Calculated properties

Compound; System; Functional; Remark; Result
gas-phase dissociative electron attachment e⁻ + C6H6 → Ph + H⁻; parent molecule: benzene; PBE0-D3(BJ)//ωB97X-D3(BJ); not checked against measurements; thermodynamic threshold energy at 0 K 4.07 eV
amorphous In-Ga-Zn-O (In:Ga:Zn = 2:2:1); "O atom (bonded to 1 In and 2 Zn; 3.29 Å from the defect) at interstitial H (charge -1; as H on metal; nearest metals Zn at 1.6 Å, In at 2.1 Å, Ga at 2.7 Å, In at 2.8 Å and In at 3.3 Å)"; LAK on r²SCAN geometries; "such values missed their lab check; a learned potential made the glass; usually not the lowest form at this charge; includes a lasting rearrangement of the glass"; ¹⁷O QCC (C_Q) 3.69 MHz